Calculated properties

amorphous In-Zn mixed oxide with a molar In-to-Zn ratio of 5:1, 60 In atoms, defect-free, quenched sample 2 | LAK on r2SCAN geometries (remark: such values missed their lab check, which had only other elements; a learned potential made the glass) | overall mean magnitude of the ¹¹⁵In NMR quadrupolar coupling C_Q 197 MHz | mean absolute ¹¹⁵In C_Q of the 31 InO5 sites 206 MHz | mean absolute ¹¹⁵In C_Q of the 28 InO6 sites 190 MHz
InGaZnO4 (amorphous, low density, 4.75 g/cm³), 24 In atoms, defect-free, quenched sample 8 | LAK on r2SCAN geometries (remark: such values missed their lab check, which had only other elements; a learned potential made the glass) | overall mean magnitude of the ¹¹⁵In NMR quadrupolar coupling C_Q 185 MHz | mean absolute ¹¹⁵In C_Q of the 5 InO4 sites 193 MHz | mean absolute ¹¹⁵In C_Q of the 14 InO5 sites 189 MHz | mean absolute ¹¹⁵In C_Q of the 5 InO6 sites 164 MHz
amorphous In-Ga-Zn-O (In:Ga:Zn = 4:1:1), 48 In atoms, defect-free, quenched sample 4 | LAK on r2SCAN geometries (remark: such values missed their lab check, which had only other elements; a learned potential made the glass) | overall mean magnitude of the ¹¹⁵In NMR quadrupolar coupling C_Q 193 MHz | mean absolute ¹¹⁵In C_Q of the 18 InO5 sites 211 MHz | mean absolute ¹¹⁵In C_Q of the 28 InO6 sites 185 MHz
amorphous In-Ga-Zn-O (In:Ga:Zn = 2:2:1), 28 In atoms, defect-free, quenched sample 5 | r2SCAN with semicore states (remark: such values missed their lab check, which had only other elements; a learned potential made the glass) | overall mean magnitude of the ¹¹⁵In NMR quadrupolar coupling C_Q 208 MHz | mean absolute ¹¹⁵In C_Q of the 16 InO5 sites 231 MHz | mean absolute ¹¹⁵In C_Q of the 12 InO6 sites 178 MHz
amorphous In-Ga-Zn oxide (In:Ga:Zn = 10:1:1), 60 In atoms, defect-free, quenched sample 2 | LAK on r2SCAN geometries (remark: such values missed their lab check, which had only other elements; a learned potential made the glass) | overall mean magnitude of the ¹¹⁵In NMR quadrupolar coupling C_Q 195 MHz | mean absolute ¹¹⁵In C_Q of the 29 InO5 sites 209 MHz | mean absolute ¹¹⁵In C_Q of the 28 InO6 sites 181 MHz
amorphous In-Zn mixed oxide with a molar In-to-Zn ratio of 1:3, 18 In atoms, defect-free, quenched sample 1 | r2SCAN (remark: such values missed their lab check, which had only other elements; a learned potential made the glass) | overall mean magnitude of the ¹¹⁵In NMR quadrupolar coupling C_Q 200 MHz | mean absolute ¹¹⁵In C_Q of the 8 InO5 sites 214 MHz | mean absolute ¹¹⁵In C_Q of the 9 InO6 sites 193 MHz
amorphous In-Ga mixed oxide with a molar In-to-Ga ratio of 3:1, 54 In atoms, defect-free, quenched sample 3 | HSE06 on r2SCAN geometries (remark: such values missed their lab check, which had only other elements; a learned potential made the glass) | overall mean magnitude of the ¹¹⁵In NMR quadrupolar coupling C_Q 226 MHz | mean absolute ¹¹⁵In C_Q of the 20 InO5 sites 235 MHz | mean absolute ¹¹⁵In C_Q of the 33 InO6 sites 223 MHz
amorphous In-Ga-Zn-O (In:Ga:Zn = 2:1:2), 28 In atoms, defect-free, quenched sample 4 | r2SCAN with semicore states (remark: such values missed their lab check, which had only other elements; a learned potential made the glass) | overall mean magnitude of the ¹¹⁵In NMR quadrupolar coupling C_Q 209 MHz | mean absolute ¹¹⁵In C_Q of the 14 InO5 sites 222 MHz | mean absolute ¹¹⁵In C_Q of the 13 InO6 sites 196 MHz
amorphous In-Ga mixed oxide with a molar In-to-Ga ratio of 1:1, defect-free | HSE06 on r2SCAN geometries (remark: such values missed their lab check, which had only other elements; a learned potential made the glass) | ¹¹⁵In C_Q magnitude averaged over sites and over 4 quenched models 227 MHz | mean absolute ¹¹⁵In quadrupolar coupling constant C_Q (minimum of 4 quenched samples) 223 MHz | ¹¹⁵In ⟨abs(C_Q)⟩ (max over 4 quenched cells) 230 MHz | scatter (1σ) of the mean size of the quadrupole coupling C_Q of ¹¹⁵In (over 4 quenched samples) 3 MHz
amorphous In-Ga-Zn-O (In:Ga:Zn = 5:1:6), 30 In atoms, defect-free, quenched sample 3 | HSE06 on r2SCAN geometries (remark: such values missed their lab check, which had only other elements; a learned potential made the glass) | overall mean magnitude of the ¹¹⁵In NMR quadrupolar coupling C_Q 232 MHz | mean absolute ¹¹⁵In C_Q of the 3 InO4 sites 397 MHz | mean absolute ¹¹⁵In C_Q of the 13 InO5 sites 223 MHz | mean absolute ¹¹⁵In C_Q of the 14 InO6 sites 206 MHz
amorphous In-Ga mixed oxide with a molar In-to-Ga ratio of 1:5, 12 In atoms, defect-free, quenched sample 1 | r2SCAN (remark: such values missed their lab check, which had only other elements; a learned potential made the glass) | overall mean magnitude of the ¹¹⁵In NMR quadrupolar coupling C_Q 241 MHz | mean absolute ¹¹⁵In C_Q of the 6 InO5 sites 261 MHz | mean absolute ¹¹⁵In C_Q of the 6 InO6 sites 221 MHz
amorphous In-Ga-Zn oxide (In:Ga:Zn = 5:1:3), 40 In atoms, defect-free, quenched sample 1 | r2SCAN with semicore states (remark: such values missed their lab check, which had only other elements; a learned potential made the glass) | overall mean magnitude of the ¹¹⁵In NMR quadrupolar coupling C_Q 195 MHz | mean absolute ¹¹⁵In C_Q of the 13 InO5 sites 240 MHz | mean absolute ¹¹⁵In C_Q of the 27 InO6 sites 174 MHz